Q: What does WC give for SrCaCdS₃ [C2/c]?
A: The hole mass (harmonic mean over directions) is 0.752 m_e.

Task: estimate the DFT-HSE06 result for YVN₂ [R-3m] (in the unit cell of YTaN₂) (remark: doubtful: the cell isn't fully relaxed).
Answer: calculated smallest direct gap 0.539 eV

Task: estimate the DFT-HSE06 result for Cu₃ZnGa₂ [P4/mmm].
Answer: volume 13.5 Å³/atom

Task: estimate the rVV10 result for InGa₃Sb₄Se₄ [Cm].
Answer: bulk modulus 24 GPa

Task: estimate the optB88-vdW+U result for Gd₃Cu₂AgO₆ [C2/m].
Answer: largest spin moment on one atom 6.831 μB

Q: What does r2SCAN+D3(BJ) give for O1-nickel(IV) oxide [P-3m1] (remark: doubtful)?
A: The calculated band gap is 1.31 eV.

Q: What does DFT-r2SCAN give for Ag₂CdZn₃AlGaS₈ [P1]?
A: The mean distance from Al to its 4 nearest neighbours is 2.262 Å.

Task: estimate the PBEsol on HSE06 bands + SOC result for AlB₃N₄ [P-43m] (-0.5% [110] uniaxial strain).
Answer: electron mobility at 300 K (mean over directions) 779.8 cm²/(V s), electron mobility at 300 K (along the stress) 656.2 cm²/(V s), electron mobility at 300 K (across the stress, on average) 841.6 cm²/(V s), hole mobility at 300 K (mean over directions) 166.1 cm²/(V s), hole mobility at 300 K (along the stress) 239.1 cm²/(V s) and hole mobility at 300 K (across the stress, on average) 129.5 cm²/(V s)